formula, space group, method, average C Bader charge [e], average H Bader charge [e], average B Bader charge [e], average F Bader charge [e]
monoclinic C10H7BF2, P21/c, r2SCAN+rVV10, -0.10, 0.06, 2.33, -0.86